{"formula": "4H-SiC", "case": "La_Si, 4H, Si(k) site, q = -1, defect concentration 1×10²⁰ cm⁻³, T = 300 K, RTA, free-carrier scattering neglected", "xc": "HSE06 (partly with r2SCAN force constants) + T-matrix and Boltzmann transport", "remark": "the same calculation in r2SCAN missed its lab check on dopants that give free carriers; the defect's scattering is probably a little low; from a small supercell, whose images affect the defect strongly", "frequency up to which the spectral thermal conductivity integrates to 50% of κ_lat [THz]": 5.6, "phonon mean free path Λ corresponding to a normalized cumulative thermal conductivity of 50% [nm]": 94}
{"formula": "GaAs", "case": "Al_i, defect charge +1, conc. 1E20 cm-3, temp. 300 K, relaxation-time approx., w/o free-carrier scattering", "xc": "HSE06 (partly with r2SCAN force constants) + T-matrix and Boltzmann transport", "remark": "the same calculation in r2SCAN missed its lab check on dopants that give free carriers; the defect's scattering is probably a little low", "frequency up to which the spectral thermal conductivity integrates to 50% of κ_lat [THz]": 1.3, "phonon mean free path Λ corresponding to a normalized cumulative thermal conductivity of 50% [nm]": 340}
{"formula": "ZnInGaO4", "sg": "R3m", "case": "Si on In's site, ordered model, charge +1, no free-carrier scattering, 1e20 defects/cm³, 300 K, relaxation-time approximation", "xc": "HSE06 (partly with r2SCAN force constants) + T-matrix and Boltzmann transport", "remark": "the same calculation in r2SCAN missed its lab check on dopants that give free carriers; the defect's scattering is probably a little low; the real, disordered material conducts heat much less well", "frequency up to which the spectral thermal conductivity integrates to 50% of κ_lat [THz]": 1.7, "phonon mean free path Λ corresponding to a normalized cumulative thermal conductivity of 50% [nm]": 210}
{"formula": "diamond (C)", "case": "Fe_i, q = +1, 1 unpaired spin, defect density 1e20 cm⁻³, RTA at 300 K without phonon-carrier scattering", "xc": "PBEsol (partly with r2SCAN force constants) + T-matrix and Boltzmann transport", "remark": "the same calculation in r2SCAN missed its lab check on dopants that give free carriers; leaves out scattering by the defect's spin or reorientation; from a small supercell, whose images affect the defect strongly", "frequency up to which the spectral thermal conductivity integrates to 50% of κ_lat [THz]": 3.7, "phonon mean free path Λ corresponding to a normalized cumulative thermal conductivity of 50% [nm]": 1800}